Simulation summary

InGaZnO4 in P2/m, H_i–Zn_Ga pair, Ga and Zn ordered in rows, charge +1, spin 1/2, about C1 symmetry, nucleus: Zn with 5 O at 1.93 to 2.17 Å, part of the defect, 2.06 Å from the atom with the most spin
functional: r2SCAN on HSE06 geometries
quadrupole coupling eQVzz/h of ⁶⁷Zn: 15.6 MHz
net spin on the atom (in its Voronoi cell): 0.005 electrons